First-principles data

ScSbGe2Se5 (P3m1); DFT-r2SCAN; hole effective mass mh* harmonically averaged over directions 0.491 m_0
arsenic triiodide (AsI3) (#162), two-dimensional (2D) nanosheet, thickness of 2 layers; PBE+D3(BJ); cleavage energy 0.22 J/m2
ordered Mg0.6Zn0.4O (#71), (001) facet, 15.1 Å thick layer; PET-OMAD-S (machine-learned potential); surface formation energy 1.67 J/m2
Ag3Au (#194); MACE-MPA-0 (machine-learned potential); mean atomic volume 18.0 Å3/atom
Al2InP2As (#156), (11-20) facet, 8.0 Å thick layer; DFT-PBEsol; mean nearest-neighbour (NN) spacing 2.395 Å; height difference between the highest and lowest nuclei in the film 7.103 Å; shortest interatomic distance d_min 2.322 Å
ZnCdMgO3 (#164), Ga atom occupying a Cd lattice site, 25% Ga-doped; DFT (LDA) (remark: doubtful); net magnetic moment of the simulation cell (spin only) 0.184 Bohr magnetons; largest local magnetic moment (spin contribution) 0.038 Bohr magnetons
ZrTiNbN3 (Imm2); rev-vdW-DF2; electronic DOS in a window of about ±0.2 eV centered on the Fermi energy 0.402 states/eV per atom
ordered Ge0.7Si0.3 (#44), neutral Ge vacancy (site 2 of 4), simulation box of 30 atoms; DFT-PBE; theoretical energy separation between the highest filled and lowest empty states 0.000 eV